First-principles data

formula, system, functional, remark, bond length d(C-H) [Å], shortest C-C bond distance [Å], largest bonded C–C distance [Å], z − z(top heavy atom of the adsorbate-free surface) [Å]
α-cristobalite SiO2(101) with 2.4 OSiMe3 and 2.4 OH per nm², "C atom (in a molecule with no bond to the surface; bonded to 2 H and 2 C) of intact adsorbed EtCOOH, coverage 0.61 per nm²", r2SCAN+rVV10, "one of several forms of this termination; at best metastable, as a reacted form is lower", 1.09, 1.50, 1.52, 0.7